Computed values

RPBE on r2SCAN geometries gives Sb on Zr's site in ZrSi2 in Cmcm (rich limits set by the pure elements or spontaneous vacancies, ignoring other compounds) (remark: not checked against measurements) a solution energy of Sb under Zr-rich conditions, relative to bulk Sb of 4.71 eV and a solution energy of Sb under Si-rich conditions, relative to bulk Sb of 3.05 eV.
DFT-HSE06 gives a pair made of an oxygen-site vacancy and a substitutional fluorine impurity at the oxygen site (V_O–F_O) in HfO2 in Pca21, no. 29 (charge 0, spin 1/2, on the O site with 3 Hf at a mean 2.10 Å and the O site with 4 Hf at a mean 2.18 Å, about C1 symmetry, nucleus: Hf with 6 O at 2.03 to 2.23 Å, 3.35 Å from the atom with the most spin) (remark: the electron may be partly the host's own) a net unpaired spin inside the atomic Voronoi polyhedron of 0.133 electrons, a l = 0 projected spin population in the atom's PAW sphere of 0.002 electrons, a l = 1 component of the spin population in the atom's PAW sphere of 0.004 electrons and a d-orbital spin population in the atom's PAW sphere of 0.074 electrons.
r2SCAN on r2SCAN+rVV10 geometries gives a surface C atom (bonded to 3 H, and to N of the adsorbate; 0.5 Å above the adsorbate-free surface's top heavy atom) beside reacted aniline (split into C7H9N (with CH3 from the slab, with no bond to the surface) and H (on O)) on low-cristobalite SiO2(101) covered with OCH3 at an areal density of 4.9 nm⁻² (coverage = 0.61/nm2) (remark: other products may be lower) a C Bader charge (ground state) of 0.37 e and a Bader charge on core-ionised C, counting the hole's positive charge of -0.75 e.
DFT-HSE06 gives Cu on Y's site in cubic Y2O3 in Ia-3 (charge +1, spin 1/2, on the Y site with 6 O at a mean 2.28 Å, about C1 symmetry, nucleus: Cu with 4 O at 1.86 to 1.91 Å, part of the defect, 3.23 Å from the atom with the most spin) (remark: transition-metal guests' couplings missed their lab check) a smallest-magnitude principal value of the ⁶³Cu hyperfine tensor of 2.63 MHz, an intermediate-magnitude principal value of the ⁶³Cu hyperfine tensor of -5.00 MHz, a largest-magnitude principal ⁶³Cu HFCC of -9.27 MHz and a core spin-polarization contribution to A_iso(⁶³Cu) of 0.40 MHz.
HSE06 at r2SCAN's lattice gives a pair made of a gallium-site vacancy and a substitutional silicon impurity at the gallium site (V_Ga–Si_Ga) in GaP (charge -2, Cs symmetry, local vibrational mode: the highest of 4, mainly a stretch of P-Si) a harmonic frequency calculated in the 64-atom host supercell with one k-point of 494 cm^-1.
harmonic transition-state theory on rev-vdW-DF2 predicts that hydrogen transfer to the surface (Si3H8* → SiH3SiH2SiH2* + H*) on tetragonal WSi2(112) with Si termination and an initial Si adatom density of 14.5 nm⁻² (1.24 nm² surface supercell) (remark: this method missed its lab check on clean surfaces' barriers; the surface itself rearranges; an adsorbed state may be short-lived; the barrier may be far too high, as the path may not begin at the reactant's lowest pose; the search may have missed a lower arrangement of the layer) has a log10 k_b (s⁻¹ per site, unit coverages) at 300 °C of -2.7.
DFT-PBEsol predicts that a single C adatom on Ta(100) (remark: the same calculation in r2SCAN+rVV10 missed its lab check on barriers) has a lowest hopping diffusion barrier of 2.007 eV.
RPBE//r2SCAN+rVV10 gives the ligand transfer F* + Al(C2H5)3 → C2H5* + AlF(C2H5)2, which hands C2H5 to a top In atom (originally bonded to 3 O and 3 F) on fluorinated bixbyite In2O3(111), with 3.4 F per nm² (1.78 nm² cell) (remark: r2SCAN+rVV10 missed its lab check on barriers; a higher saddle may lie on the way; a lower path may exist; the barrier may be largely the molecule's release from another site) a transition-state energy relative to the separated reactants of 1.03 eV and a backward barrier from the adsorbed product state of 1.47 eV.
r2SCAN+rVV10 predicts that a top Zr atom (originally bonded to 6 O) carrying 2 acnac (the surface has 2 H on its O atoms; acnac = 4-iminopent-2-en-2-olate) on clean (-111)-oriented slab of monoclinic ZrO2 (surface unit cell of 1.33 nm²) (remark: a state may be metastable) has a displacement of the Zr atom away from the surface of 0.04 angstrom and a remaining back-bond count of the Zr atom to the surface of 5.
DD-r2SCAN gives a substitutional iron impurity at the germanium site (Fe_Ge) in argutite (GeO2) (total spin moment of 2 μB in the 0 charge state and 3 μB in the -1 charge state, with a metastable structure in the -1 charge state) (remark: a lower electronic state was found) a total mass-weighted distortion ΔQ (0/-1) of 1.28 amu^½ Å and a ΔR_max between charge states 0 and -1 of 0.14 angstrom.
DFT-r2SCAN gives Al-doped wurtzite CdSe (P6₃mc) with Al on 2.78% of the Cd sites (4.9×10²⁰ cm⁻³) (ordered neutral dopants, r2SCAN+rVV10 lattice parameters of the pristine host, spin-orbit coupling neglected) (remark: the same calculation in HSE06 missed its lab check) a computed Δ(E_C − E_V) of the pristine host with the same density n of jellium-compensated electrons of -0.014 eV, an absorption-edge upshift ΔE (undoped host + jellium, same electron concentration n) of 1.230 eV, an optical effective mass of the undoped host with the same number of electrons added in a jellium background of 0.332 m_0 and an unscreened Drude plasma energy with the dopants replaced by jellium at the same free-electron density of 1.42 eV.
rev-vdW-DF2 on r2SCAN+rVV10 geometries predicts that one H2 molecule in amorphous LaAlO3 (remark: not checked against measurements; a learned potential made the glass; for the intact gas, which may also react with the glass; in some cells the gas reacts beyond the saddle, or a lower site may be missing, or a lower path may be missing, or a structure isn't fully relaxed) has a migration barrier from the lowest-energy site to the highest saddle point on the most favorable path through the glass, median across 5 simulation cells of 1.26 eV.
PBEsol on HSE06 geometries predicts that a pair made of a magnesium-site vacancy and a substitutional sodium impurity at the magnesium site (V_Mg–Na_Mg) in MgO (charge -1, spin 1, approx. C2v) has an integrated spin density summed over all Mg sites of -0.01 electrons, an integrated spin density summed over all Na sites of 0.00 electrons and an integrated spin density summed over all O sites of 2.02 electrons.
r2SCAN on r2SCAN+rVV10 geometries predicts that an O atom (bonded to Ru, and to Ti of the surface; one of 2 alike) of intact adsorbed RuO4 on bare anatase-phase TiO2 (101) substrate (coverage = 0.86/nm2) has an O Bader charge (ground state) of -0.63 e.
HSE06 on r2SCAN geometries gives a Ga atom (with a share of the trapped electrons; neighbours O at 1.86, 1.90 and 1.96 Å; nearest metal Ga at 2.62 Å; 1.41 Å from the defect) at an O vacancy (charge 0; the missing O was bonded to 1 In and 2 Ga; nearest metals Ga at 1.3 Å, Ga at 1.4 Å, In at 2.6 Å, Ga at 3.3 Å and In at 3.7 Å) in a-InGaO (In:Ga = 1:5) (remark: such values missed their lab check; a learned potential made the glass) a nuclear quadrupole coupling constant C_Q of ⁷¹Ga of -24.2 MHz and a quadrupolar asymmetry parameter η_Q of 0.53.
RPBE on r2SCAN geometries gives a recoiling O atom in InGaZnO4 (layered, Ga/Zn-ordered structure, axes b < a < c, bonded to 3 In and 1 Zn, 182-atom cell at 0 K, kicked about 3° off [001], 60° from pointing at a bonded neighbour, on a line that passes 1.7 Å from the Zn atom 4.1 Å ahead, one trajectory after a recoil of 14.3 eV) (remark: not checked against measurements) a stored energy of the relaxed damage of 6.00 eV.
DFT-r2SCAN gives an O atom (bonded to 3 In; 3.28 Å from the defect) at interstitial H (charge -1; as H on metal; nearest metals In at 1.9 Å, In at 2.0 Å, Zn at 2.7 Å, In at 3.2 Å and In at 3.4 Å) in amorphous In-Zn oxide (In:Zn = 5:1) (remark: not checked against measurements; a learned potential made the glass; usually not the lowest form at this charge; without the cell's charged background, about 0.2 eV higher per unit of positive charge; with the core hole its sign may differ) an initial-state O 1s binding energy relative to the average for oxygen in the defect-free film of -0.09 eV and a change in the atom's initial-state O 1s binding energy on introducing the defect of 0.12 eV.
r2SCAN on r2SCAN+rVV10 geometries predicts that a surface F atom (bonded to Si, and to Al of the adsorbate; level with the adsorbate-free surface's top heavy atom) beside intact adsorbed AlEt3 on Si(100)-(2×1), with one F on each dimer atom (coverage 0.85 per nm²) (remark: at best metastable, as a reacted form is lower) has a F Bader charge (ground state) of -0.91 e and a Bader charge on core-ionised F, counting the hole's positive charge of -0.12 e.
DFT-PBEsol predicts that Al-site Bi in α-Al<sub>2</sub>O<sub>3</sub> in R-3c (defect charge of +2) has an on-site IFC of Bi (softest axis) of 32.8 eV/Å², an on-site force constant of Bi along the intermediate principal axis of 41.4 eV/Å² and an on-site force constant of Bi along the stiffest direction of 41.4 eV/Å².
r2SCAN-D4/SMD//B3LYP-D4 gives the reaction Si(SiH3)(OH)2-SiH3 + H2O (Si-Si cleavage, aqueous, Si cluster model) (direct mechanism in pure water, no adduct, 2 extra explicit H2O) (remark: this method missed its lab check) a Gibbs energy change ΔG for forming the prereaction complex from the separated reactants at 25 °C of 3.0 kJ mol⁻¹, a Gibbs free energy of the first transition state (Si-O bond formation and Si-Si bond cleavage) relative to the separated reactants at 25 °C of 89.1 kJ mol⁻¹, a Gibbs energy with respect to the infinitely separated reactants of the intermediate with the bond cleaved and a new group attached to the centre at 25 °C of 75.2 kJ mol⁻¹, a Gibbs energy ΔG of transition state 2 (transfer of hydrogen) relative to the infinitely separated reactants at 25 °C of 73.1 kJ mol⁻¹ and a free energy of the product complex with respect to the isolated reactants at 25 °C of -95.5 kJ mol⁻¹.
DFT-PBEsol gives an individual Nb atom on the (0001) surface of Re (remark: the same calculation in r2SCAN+rVV10 missed its lab check on barriers) a lowest hopping diffusion barrier of 0.217 eV.
HSE06 (relaxed in HSE06) predicts that an O vacancy in amorphous In-Al-Zn oxide (In:Al:Zn = 3:1:2) (mean over sites, Fermi level at the conduction band minimum, against ½O2) (remark: a learned potential made the glass; not checked against measurements; some of its traps are shallow in r2SCAN, and may ionise in a larger cell) has a formation energy of the defect in the 0 charge state of 3.58 eV.
BEEF-vdW on rescaled rev-vdW-DF2 geometries predicts that surface-bound atomic phosphorus on copper (100) (1.7 P/nm², most stable site) (remark: the same calculation in rev-vdW-DF2 missed its lab check on pure metals) has an adsorption energy for PH3(g) + * → P* + 3/2 H2(g) (negative if exothermic) of -0.88 eV.
DD-RSH-CAM predicts that K on Si's site in HfSiO4 in I41/amd has a (0/-1) thermodynamic transition level above the valence band edge of 3.51 eV, a (0/-1) thermodynamic transition level below the conduction band edge of 5.38 eV, a (-1/-3) thermodynamic transition level above the valence band edge of 4.38 eV and a (-1/-3) thermodynamic transition level below the conduction band edge of 4.51 eV.